Calculated properties

With DFT (PBEsol), we obtain for Mo2Hf3TiC3 (P3m1, trigonal) an electronic DOS in a window of about ±0.2 eV centered on the Fermi energy of 0.960 states/eV per atom.